compound & system & functional & remark & result \\
\hline
amorphous Al3O3N & reaction Al-N + H2O → Al-OH + H-N of one molecule with one Al-N bond, at one 1.87 Å bond picked for a low transition state, with the attacked Al bonded to 3 O and 1 N, and the leaving N to 4 Al at angles of 87°, 116° and 129° to the bond & r2SCAN+rVV10 & a learned potential made the glass; the attacked bond doesn't fully break & calculated electronic gap of the cell at k = 0 in the transition state (TS) 3.88 eV; calculated E$_{g}$(Γ) of the product cell 3.87 eV \\
hydrogenated amorphous silicon carbonitride (SiCN:H) with 21% H (modelled as Si46N32C26H28) & reaction Si-H + H2O → Si-OH + H2 of one molecule with one Si-H bond, at one 1.49 Å bond picked for a low transition state, with the attacked Si bonded to 1 H, 1 N and 2 C, and the leaving H to 1 Si & r2SCAN+rVV10 & the glass is a bond-switching model; this glass's gap and easiest reactions may be those of defects & calculated E$_{LUMO}$ − E$_{HOMO}$ at Γ for the starting cell without the molecule 1.77 eV; calculated zone-center band gap of the supercell with the intact molecule next to the reaction site 1.73 eV; calculated electronic gap of the cell at k = 0 in the transition state (TS) 1.72 eV; calculated E$_{g}$(Γ) of the product cell 1.74 eV \\
FSG (SiOF) with 7 at.% F (modeled as Si$_{36}$F$_{8}$O$_{68}$) & reaction Si-F + HCl → Si-Cl + HF of one molecule with one Si-F bond, for a single 1.58 Å bond judged typical, the attacked silicon binding fluorine at 1.58 Å and three oxygen atoms at 1.60, 1.60 and 1.63 Å, the leaving fluorine binding 1 Si & PBE0-D3(BJ) on r2SCAN+rVV10 geometries & the glass is a bond-switching model & calculated E$_{LUMO}$ − E$_{HOMO}$ at Γ for the starting cell without the molecule 8.45 eV; calculated zone-center band gap of the supercell with the intact molecule next to the reaction site 7.78 eV; calculated electronic gap of the cell at k = 0 in the transition state (TS) 8.15 eV; calculated E$_{g}$(Γ) of the product cell 8.20 eV \\
a-SiN:H with 20 at.% H (Si$_{44}$N$_{62}$H$_{26}$ model) & reaction Si-N + CH3OH → Si-OCH3 + H-N of one molecule with one Si-N bond, N bound to 3 Si is displaced from Si with 1 H and 3 N ligands, at a single representative 1.74 Å bond forming Si–N–Si angles of 111° and 126° & PBE0-D3(BJ) on r2SCAN+rVV10 geometries & the glass is a bond-switching model; the attacked bond doesn't fully break & calculated electronic gap of the cell at k = 0 in the transition state (TS) 5.82 eV; calculated E$_{g}$(Γ) of the product cell 5.83 eV \\
Si$_{32}$C$_{16}$O$_{48}$H$_{32}$ model of organosilicate glass (SiCOH) in which one bridge in four is CH$_{2}$ & reaction Si-O + NH3 → Si-NH2 + H-O of one molecule with one Si-O bond, attack at the Si of one SiO4 unit, 1.62 Å bond picked for low final-state energy, leaving O shared by 2 Si with a bridging angle of 131° & PBE0-D3(BJ) on r2SCAN+rVV10 geometries & the glass is a bond-switching model & calculated E$_{LUMO}$ − E$_{HOMO}$ at Γ for the starting cell without the molecule 7.13 eV; calculated zone-center band gap of the supercell with the intact molecule next to the reaction site 7.11 eV; calculated electronic gap of the cell at k = 0 in the transition state (TS) 6.57 eV; calculated E$_{g}$(Γ) of the product cell 6.76 eV \\
hydrogenated amorphous silicon, with 10% H (modelled as H12Si108) & reaction Si-Si + NH3 → Si-NH2 + H-Si of one molecule with one Si-Si bond, at one 2.49 Å bond picked for a low transition state, with the attacked Si bonded to 4 Si, and the leaving Si to 4 Si at angles of 82°, 111° and 132° to the bond & r2SCAN+rVV10 & a learned potential made the glass & calculated E$_{LUMO}$ − E$_{HOMO}$ at Γ for the starting cell without the molecule 1.36 eV; calculated zone-center band gap of the supercell with the intact molecule next to the reaction site 1.35 eV; calculated E$_{g}$(Γ) of the product cell 1.32 eV \\
H-free amorphous silicon oxycarbide with 9 at.% C (Si$_{42}$C$_{10}$O$_{64}$ model) & reaction Si-O + H2 → Si-H + H-O of one molecule with one Si-O bond, attack at the Si of one SiO4 unit, 1.61 Å bond taken as typical, leaving O shared by 2 Si with a bridging angle of 121° & PBE0-D3(BJ) on r2SCAN+rVV10 geometries & the glass is a bond-switching model; the attacked bond doesn't fully break & calculated electronic gap of the cell at k = 0 in the transition state (TS) 7.19 eV; calculated E$_{g}$(Γ) of the product cell 7.04 eV \\
GeO$_{2}$ (amorphous) & reaction Ge-O + HF → Ge-F + H-O of one molecule with one Ge-O bond, attack at the Ge of one GeO4 unit, 1.77 Å bond picked for low final-state energy, leaving O shared by 2 Ge with a bridging angle of 114° & r2SCAN+rVV10 & a learned potential made the glass & calculated E$_{LUMO}$ − E$_{HOMO}$ at Γ for the starting cell without the molecule 3.62 eV; calculated zone-center band gap of the supercell with the intact molecule next to the reaction site 3.20 eV; calculated electronic gap of the cell at k = 0 in the transition state (TS) 3.58 eV; calculated E$_{g}$(Γ) of the product cell 3.27 eV \\
amorphous SiOCN with 11% H (modelled as Si40O40N18C10H14) & reaction Si-N + HCl → Si-Cl + H-N of one molecule with one Si-N bond, at one 1.74 Å bond picked as typical, with the attacked Si bonded to 3 O and 1 N, and the leaving N to 1 H and 2 Si at angles of 107° and 139° to the bond & PBE0-D3(BJ) on r2SCAN+rVV10 geometries & the glass is a bond-switching model; the attacked bond doesn't fully break & calculated electronic gap of the cell at k = 0 in the transition state (TS) 6.43 eV; calculated E$_{g}$(Γ) of the product cell 6.49 eV \\
GeSe$_{2}$ (amorphous) & reaction Se-Se + HF → Se-F + H-Se of one molecule with one Se-Se bond, at one 2.36 Å bond picked as typical, with the attacked Se bonded to 1 Se and 1 Ge, and the leaving Se to 1 Ge and 1 Se at an angle of 98° to the bond & PBE0-D3(BJ) on r2SCAN+rVV10 geometries & a learned potential made the glass; the attacked bond doesn't fully break & calculated E$_{g}$(Γ) of the product cell 2.21 eV \\
methyl-terminated OSG (SiCOH) with Me/Si = 1.0 (Si$_{22}$C$_{22}$O$_{33}$H$_{66}$ cell) & reaction Si-CH3 + HF → Si-F + CH4 of one molecule with one Si-CH3 bond, one bond chosen for a low TS, 1.86 Å long, coordination 2 O + 2 C at the attacked Si and 3 H + 1 Si at the leaving C, angles to the bond at that C 110°, 111°, 112° & PBE0-D3(BJ) on r2SCAN+rVV10 geometries & the glass is a bond-switching model & calculated E$_{LUMO}$ − E$_{HOMO}$ at Γ for the starting cell without the molecule 7.65 eV; calculated zone-center band gap of the supercell with the intact molecule next to the reaction site 7.93 eV; calculated electronic gap of the cell at k = 0 in the transition state (TS) 7.93 eV; calculated E$_{g}$(Γ) of the product cell 7.96 eV \\
amorphous Si3N4 & reaction Si-N + HCl → Si-Cl + H-N of one molecule with one Si-N bond, at one 1.77 Å bond picked for a low transition state, with the attacked Si bonded to 4 N, and the leaving N to 3 Si at angles of 108° and 123° to the bond & PBE0-D3(BJ) on r2SCAN+rVV10 geometries & a learned potential made the glass & calculated E$_{LUMO}$ − E$_{HOMO}$ at Γ for the starting cell without the molecule 4.89 eV \\
hydrogenated amorphous silicon carbonitride (SiCN:H) with 39% H (modelled as Si36N22C28H54) & reaction Si-N + HBr → Si-Br + H-N of one molecule with one Si-N bond, at one 1.79 Å bond picked for a low product, with the attacked Si bonded to 4 N, and the leaving N to 3 Si at angles of 112° and 127° to the bond & PBE0-D3(BJ) on r2SCAN+rVV10 geometries & the glass is a bond-switching model & calculated E$_{LUMO}$ − E$_{HOMO}$ at Γ for the starting cell without the molecule 5.46 eV; calculated zone-center band gap of the supercell with the intact molecule next to the reaction site 5.46 eV; calculated electronic gap of the cell at k = 0 in the transition state (TS) 5.27 eV; calculated E$_{g}$(Γ) of the product cell 5.48 eV \\
organosilicate glass (SiCOH) with two methyl groups to three Si (modelled as Si27C18O45H54) & reaction Si-CH3 + HF → Si-F + CH4 of one molecule with one Si-CH3 bond, at one 1.83 Å bond picked for a low transition state, with the attacked Si bonded to 3 O and 1 C, and the leaving C to 3 H and 1 Si at angles of 110°, 111° and 113° to the bond & PBE0-D3(BJ) on r2SCAN+rVV10 geometries & the glass is a bond-switching model & calculated E$_{LUMO}$ − E$_{HOMO}$ at Γ for the starting cell without the molecule 7.88 eV; calculated zone-center band gap of the supercell with the intact molecule next to the reaction site 7.87 eV; calculated electronic gap of the cell at k = 0 in the transition state (TS) 7.88 eV; calculated E$_{g}$(Γ) of the product cell 7.83 eV \\
Al$_{2}$SiO$_{5}$ (amorphous) & reaction Al-O + H2O → Al-OH + H-O of one molecule with one Al-O bond, single 1.92 Å bond picked for low TS energy, attacked Al 5-fold coordinated by O, leaving O 3-fold coordinated by Al with its other bonds at 124° and 127° to this one & r2SCAN+rVV10 & a learned potential made the glass & calculated E$_{LUMO}$ − E$_{HOMO}$ at Γ for the starting cell without the molecule 4.63 eV; calculated zone-center band gap of the supercell with the intact molecule next to the reaction site 4.64 eV; calculated E$_{g}$(Γ) of the product cell 4.79 eV \\
amorphous HfAl2O5 & reaction Al-O + HF → Al-F + H-O of one molecule with one Al-O bond, at one 1.84 Å bond picked as typical, with the attacked Al bonded to 6 O, and the leaving O to 3 Al at angles of 98° and 105° to the bond & PBE0-D3(BJ) on r2SCAN+rVV10 geometries & a learned potential made the glass; the molecule splits at another bond first; the attacked bond doesn't fully break & calculated E$_{g}$(Γ) of the product cell 6.64 eV \\
amorphous SiBCN with 8 at.% H (Si$_{28}$B$_{24}$N$_{54}$C$_{8}$H$_{10}$ model) & reaction Si-N + H2O → Si-OH + H-N of one molecule with one Si-N bond, at one representative 1.74 Å Si–N bond, attacked Si coordinated by 4 N, leaving N by 1 B and 2 Si at 116° and 121° to that bond & PBE0-D3(BJ) on r2SCAN+rVV10 geometries & the glass is a bond-switching model; this glass's gap and easiest reactions may be those of defects & calculated E$_{LUMO}$ − E$_{HOMO}$ at Γ for the starting cell without the molecule 4.30 eV; calculated zone-center band gap of the supercell with the intact molecule next to the reaction site 4.24 eV \\
amorphous Y2Si2O7 & reaction Y-O + H2O → Y-OH + H-O of one molecule with one Y-O bond, at one 2.31 Å bond picked as typical, with the attacked Y bonded to 7 O, and the leaving O to 1 Si and 2 Y at angles of 87° and 127° to the bond & PBE0-D3(BJ) on r2SCAN+rVV10 geometries & a learned potential made the glass; the attacked bond doesn't fully break & calculated E$_{g}$(Γ) of the product cell 6.76 eV \\
AlN (amorphous) & reaction Al-N + HBr → Al-Br + H-N of one molecule with one Al-N bond, one 1.86 Å bond, chosen for its low-lying saddle point, between the attacked Al (bonded to 4 N) and the leaving N (bonded to 4 Al, at 86°, 107° and 162° to the bond) & PBE0-D3(BJ) on r2SCAN+rVV10 geometries & a learned potential made the glass & calculated E$_{LUMO}$ − E$_{HOMO}$ at Γ for the starting cell without the molecule 4.21 eV \\
Zr$_{2}$Al$_{2}$O$_{7}$ (amorphous) & reaction Al-O + HF → Al-F + H-O of one molecule with one Al-O bond, attack at Al with 5 O nearest neighbors, breaking a typical 1.78 Å bond to O, which has 2 Al and 1 Zr neighbors and bond angles of 95° and 136° with that bond & PBE0-D3(BJ) on r2SCAN+rVV10 geometries & a learned potential made the glass; the molecule falls apart with no barrier; the attacked bond doesn't fully break & calculated E$_{g}$(Γ) of the product cell 5.93 eV \\
Al$_{2}$O$_{3}$ (amorphous) & reaction Al-O + HCl → Al-Cl + H-O of one molecule with one Al-O bond, one representative bond, d(Al–O) = 1.83 Å, forming ∠Al–O–Al = 98° and 107°, attacked Al bound to 5 O, leaving O to 3 Al & r2SCAN+rVV10 & a learned potential made the glass; the molecule falls apart with no barrier; the attacked bond doesn't fully break & calculated E$_{g}$(Γ) of the product cell 4.08 eV \\
amorphous SiOₓ with x = 1.5 (modelled as Si44O66) & reaction Si-O + HF → Si-F + H-O of one molecule with one Si-O bond, at one 1.65 Å bond picked for a low transition state, with the attacked Si bonded to 3 O and 1 Si, and the leaving O to 2 Si at an angle of 136° to the bond & PBE0-D3(BJ) on r2SCAN+rVV10 geometries & the glass is a bond-switching model; the highest of 2 saddles & calculated electronic gap of the cell at k = 0 in the transition state (TS) 4.53 eV \\
amorphous HfO2 & reaction Hf-O + H2O → Hf-OH + H-O of one molecule with one Hf-O bond, at one 2.2 Å bond picked as typical, with the attacked Hf bonded to 6 O, and the leaving O to 4 Hf at angles of 99°, 102° and 105° to the bond & r2SCAN+rVV10 & a learned potential made the glass & calculated E$_{LUMO}$ − E$_{HOMO}$ at Γ for the starting cell without the molecule 4.54 eV; calculated zone-center band gap of the supercell with the intact molecule next to the reaction site 4.58 eV \\
amorphous Si$_{40}$O$_{70}$ cell representing SiOₓ at x = 1.75 & reaction Si-Si + HF → Si-F + H-Si of one molecule with one Si-Si bond, at a 2.32 Å bond chosen as representative, where the Si under attack is bound to 3 O and 1 Si and the departing Si to 2 O and 2 Si, the latter's back bonds at 106°, 106° and 117° to the bond & PBE0-D3(BJ) on r2SCAN+rVV10 geometries & the glass is a bond-switching model & calculated E$_{LUMO}$ − E$_{HOMO}$ at Γ for the starting cell without the molecule 6.75 eV; calculated zone-center band gap of the supercell with the intact molecule next to the reaction site 6.82 eV; calculated electronic gap of the cell at k = 0 in the transition state (TS) 6.62 eV; calculated E$_{g}$(Γ) of the product cell 7.31 eV \\
Na$_{2}$Si$_{2}$O$_{5}$ (amorphous) & reaction Si-O + H2O → Si-OH + H-O of one molecule with one Si-O bond, attack at Si with 4 O nearest neighbors, breaking a typical 1.63 Å bond to O, which has 2 Si and 1 Na neighbors and bond angles of 117° and 122° with that bond & r2SCAN+rVV10 & a learned potential made the glass; the highest of 2 saddles; a higher saddle may lie on the way & calculated electronic gap of the cell at k = 0 in the transition state (TS) 3.88 eV \\
As$_{2}$Se$_{3}$ (amorphous) & reaction As-As + H2O → As-OH + H-As of one molecule with one As-As bond, at one 2.48 Å bond picked as typical, with the attacked As bonded to 2 Se and 1 As, and the leaving As to 2 Se and 1 As at angles of 87° and 88° to the bond & PBE0-D3(BJ) on r2SCAN+rVV10 geometries & a learned potential made the glass & calculated E$_{LUMO}$ − E$_{HOMO}$ at Γ for the starting cell without the molecule 2.72 eV; calculated zone-center band gap of the supercell with the intact molecule next to the reaction site 2.73 eV; calculated electronic gap of the cell at k = 0 in the transition state (TS) 2.38 eV; calculated E$_{g}$(Γ) of the product cell 2.71 eV \\
amorphous Sc2O3 & reaction Sc-O + H2O → Sc-OH + H-O of one molecule with one Sc-O bond, at one 2.11 Å bond picked for a low transition state and for a low product, with the attacked Sc bonded to 6 O, and the leaving O to 4 Sc at angles of 101°, 104° and 113° to the bond & PBE0-D3(BJ) on r2SCAN+rVV10 geometries & a learned potential made the glass; the attacked bond doesn't fully break & calculated electronic gap of the cell at k = 0 in the transition state (TS) 5.91 eV; calculated E$_{g}$(Γ) of the product cell 6.01 eV \\
Si$_{32}$P$_{4}$O$_{74}$ model of phosphosilicate glass with one phosphorus atom per eight silicon atoms & reaction P=O + H2O → P(OH)-OH of one molecule with one P=O bond, attack on P at one representative 1.45 Å double bond whose O is attached to 1 P, with P–O distances of 1.45, 1.55, 1.55 and 1.59 Å around the attacked atom & PBE0-D3(BJ) on r2SCAN+rVV10 geometries & the glass is a bond-switching model & calculated E$_{LUMO}$ − E$_{HOMO}$ at Γ for the starting cell without the molecule 7.79 eV; calculated zone-center band gap of the supercell with the intact molecule next to the reaction site 7.53 eV; calculated electronic gap of the cell at k = 0 in the transition state (TS) 7.45 eV; calculated E$_{g}$(Γ) of the product cell 7.69 eV \\
Si$_{2}$N$_{2}$O (amorphous) & reaction Si-O + HCl → Si-Cl + H-O of one molecule with one Si-O bond, attack on Si bonded to 3 O and 1 N, cleaving one typical 1.6 Å bond to O that bridges 2 Si at 145° & PBE0-D3(BJ) on r2SCAN+rVV10 geometries & a learned potential made the glass & calculated E$_{LUMO}$ − E$_{HOMO}$ at Γ for the starting cell without the molecule 4.96 eV; calculated zone-center band gap of the supercell with the intact molecule next to the reaction site 4.96 eV \\
B/P co-doped amorphous silica (3 B and 2 P per 14 Si, Si$_{28}$B$_{6}$P$_{4}$O$_{75}$ supercell) & reaction P-O + H2O → P-OH + H-O of one molecule with one P-O bond, single representative site, bond length 1.56 Å, bond angle 151° at the leaving O, nearest neighbors 4 O for the attacked P and 1 P and 1 Si for the leaving O & PBE0-D3(BJ) on r2SCAN+rVV10 geometries & the glass is a bond-switching model & calculated E$_{LUMO}$ − E$_{HOMO}$ at Γ for the starting cell without the molecule 7.81 eV; calculated zone-center band gap of the supercell with the intact molecule next to the reaction site 7.79 eV; calculated E$_{g}$(Γ) of the product cell 7.79 eV \\
organosilicate glass (SiCOH) with one methyl group to three Si (modelled as Si30C10O55H30) & reaction Si-O + H2 → Si-H + H-O of one molecule with one Si-O bond, at one 1.63 Å bond picked for a low transition state, with the attacked Si bonded to 4 O, and the leaving O to 2 Si at an angle of 126° to the bond & PBE0-D3(BJ) on r2SCAN+rVV10 geometries & the glass is a bond-switching model & calculated E$_{LUMO}$ − E$_{HOMO}$ at Γ for the starting cell without the molecule 8.08 eV; calculated zone-center band gap of the supercell with the intact molecule next to the reaction site 8.13 eV; calculated electronic gap of the cell at k = 0 in the transition state (TS) 8.12 eV; calculated E$_{g}$(Γ) of the product cell 8.10 eV \\
amorphous Si$_{40}$C$_{44}$H$_{60}$ (SiC:H, [H] = 42 at.%) & reaction Si-C + H2 → Si-H + H-C of one molecule with one Si-C bond, for a single Si–C bond of 1.88 Å chosen as representative, the attacked Si having 1 H and 3 C nearest neighbours and the leaving C having 2 H and 2 Si, at 108°, 111° and 112° to the bond & PBE0-D3(BJ) on r2SCAN+rVV10 geometries & the glass is a bond-switching model & calculated E$_{LUMO}$ − E$_{HOMO}$ at Γ for the starting cell without the molecule 4.47 eV; calculated zone-center band gap of the supercell with the intact molecule next to the reaction site 4.47 eV; calculated electronic gap of the cell at k = 0 in the transition state (TS) 4.46 eV; calculated E$_{g}$(Γ) of the product cell 4.39 eV \\